Simulation summary

compound & space group & system & theory & result \\
\hline
Ag$_{2}$NiAl$_{3}$ & P4/mmm, no. 123 & in the Rh$_{2}$NiAl$_{3}$ lattice & optB88-vdW & DOS near E$_{F}$ (about ±0.2 eV) 0.176 states/eV per atom \\
NaScTi$_{2}$O$_{6}$ & R3, no. 146 & - & PBEsol+DMFT & maximum dynamically screened moment of a d shell in the paramagnetic state 0.043 Bohr magnetons; max. d-shell μ$_{inst}$ 1.180 Bohr magnetons \\
Zr$_{3}$S$_{5}$Te & P3m1, no. 156 & - & r2SCAN+rVV10 & a 3.719 Å; lattice parameter c 18.13 Å; density 4.294 g/cm³; average nearest-neighbor distance ⟨d$_{NN}$⟩ 2.602 Å \\
Mg3Sn3S4Se2 & P3m1 & - & LDA & DOS near E$_{F}$ (about ±0.4 eV) 0.120 states/eV per atom \\